Calculated properties

TiWNiAl (space group F-43m) by PBEsol → B0 180 GPa
YCuGe (space group P63mc) by PBEsol → B0 95 GPa
Sc2N (space group P-3m1) by AM05 → B0 100 GPa
VPt (space group P4/mmm) by PBEsol → B0 272 GPa
Ba2CaB2Se6 (space group C2/m) by SevenNet-l3i5+D3(BJ) (machine-learned potential) → B0 32 GPa
Mg3BeSe4 (space group P-43m) by LDA → B0 58 GPa
HfAsP (space group P4/nmm) by PBEsol → B0 132 GPa
TaTi2Mo5 (space group I4/mmm) by PET-OMat-S (machine-learned potential) → B0 201 GPa
SrZn2TeO6 (space group R-3) by PBEsol → B0 102 GPa
LiBiF6 (space group P312) by PET-MAD-S 1.6 (machine-learned potential) → B0 26 GPa
ZrTi4VN6 (space group P3m1) by PBEsol → B0 298 GPa
YHfB4 (space group P6/mmm), superlattice with a 1 + 1 repeat by PBEsol → B0 212 GPa